Computed values

Zr6CoAl2 intermetallic (space group P-62m) by DFT-PBEsol => average volume per atom 19.5 A^3/atom
CdAlGaSe4 (space group I-4) by LAK => average volume per atom 27.2 A^3/atom
NbTaScLaO8 (space group C2) by DFT (LDA) => average volume per atom 11.8 A^3/atom
Sn2SSe3 (space group Cm) by PBE+D3(BJ) => average volume per atom 24.8 A^3/atom